Computed values

Crystal & Space group & Functional & Remark & Magnetization M [μB per atom] \\
\hline
CsAu2As & I41/amd & DFT-r2SCAN & - & 0.00 \\
HgIF & P-6m2 & DFT-HSE06 & - & 0.00 \\
Ca5Fe3O8 & F222 & r2SCAN+U & the magnetic order is undecided & 0.25 \\
tetragonal LiLuO$_2$ & I4$_1$/amd & DFT-HSE06 & - & 0.00 \\